Computed values

When rhombohedral Hf3W3Ga2 in R32, rhombohedral (+1.5% equibiaxial strain in (0001), other strain components zero) is calculated with LAK, the electronic density of states near the Fermi level (within about 0.2 eV) is 0.848 states/eV per atom.
When rhombohedral V3Nb3Si2 in R32, rhombohedral is calculated with DFT (PBEsol), the electronic density of states near the Fermi level (within about 0.2 eV) is 1.410 states/eV per atom.
We ran DFT (PBE) on Pt5InSi in P4/mmm and found that its electronic density of states near the Fermi level (within about 0.2 eV) is 0.439 states/eV per atom.
When WVGeSi3 in Cm is calculated with DFT (r2SCAN), the electronic density of states near the Fermi level (within about 0.2 eV) is 0.313 states/eV per atom.